Computed values

At the r²SCAN+D3(BJ) level, Cu2HgSiSTe3 (space group Cm) (remark: doubtful: it includes the strain energy of another functional's geometry) shows a formation energy per atom of -0.22 eV per atom.